Calculated properties

| compound | space group | functional | remark | theoretical E_gap [eV] |
|---|---|---|---|---|
| La2Pd2O5 | #84 | HSE06 hybrid DFT | - | 2.9 |
| Mg2Zn3TeS4 | #160 | r2SCAN meta-GGA | - | 1.0 |
| LaAcP2 | R-3m | HSE06 hybrid DFT | - | 0.3 |
| Pb2BeSi2O7 | #113 | HSE06 hybrid DFT | - | 4.4 |
| Sr2LaAlO5 | #46 | HSE06 hybrid DFT | - | 5.5 |
| BPH | #8 | an optimally tuned hybrid | - | 3.3 |
| Cu15Mg6Cd4Sb5O30 | #2 | r²SCAN+rVV10 | - | 0.8 |
| Sm3Si6N11 | P4bm | HSE06 hybrid DFT | 4f levels left out | 4.2 |